{"compound": "Si dangling bond (backed by two Si and one O) near the interface of SiO2 on Si(001) (model 3)", "system": "0.7 Å into the Si from interface 2, total charge 0, reaction: Si• + H2O → Si-OH + H", "method": "HSE06", "remark": "one path at one site in one model; the released atom ends up bonded, not free; an end point may not be fully relaxed; more than one step, with one saddle converged; not checked against measurements", "forward activation energy [eV]": 0.04}